Computed values

We ran SevenNet-l3i5 (machine-learned potential) on tetragonal tungstia (P4/ncc) (+2.4% uniaxial strain along [100]) and found that its total energy per atom referenced to zero strain is 3.749 meV/atom and its uniaxial stress σ (positive in tension) is 3.954 GPa.
When LaIrPdSb2 (P4/nmm) is calculated with SevenNet-0 (machine-learned potential), the ΔH_f is -0.8 eV atom⁻¹.
We ran r2SCAN+D3(BJ)-ATM on La4PtO8 (Cmmm) (at 3 GPa) and found that its average electron effective mass is 0.58 m₀.
When AgCd2AlSe4 (Amm2) is calculated with PET-MAD-S 1.6 (machine-learned potential), the E − E(I-42m ordering) is 93.22 meV/atom.